We ran HISS on low-density amorphous InGaZnO4 (4.75 g/cm³) with an O vacancy (sample #7 (168 atoms), Fermi level at the CBM, relative to ½O2) (remark: a learned potential made the glass; not checked against measurements) and found that its formation energy at the most stable site in charge state +2 is 4.01 eV and its formation energy at the most stable site in charge state 0 is 3.01 eV.